Simulation summary

## hexagonal Ti2ZnN (space group P63/mmc), ε_biax = -1% in the (0001) plane
DFT-PBEsol results
electronic density of states near the Fermi level (within about 0.2 eV): 0.571 states/eV per atom
E(ε) − E(0): 2.709 meV per atom
mean biaxial stress (tension positive): -3.067 GPa

## orthorhombic MnIr2 (space group Cmmm), uniaxial strain ε = +2.4% along [010]
DFT-HSE06 results
theoretical electronic band gap: 0.00 eV

## tetragonal SrSnS2 (space group P4/mmm)
PET-OMAD-S (machine-learned potential) results
remark: without LO-TO splitting
highest optical phonon frequency at Γ: 232 1/cm

## rhombohedral SrAg4P2 (space group R-3m)
r2SCAN+D3(BJ) results
V/N: 19.4 Å^3/atom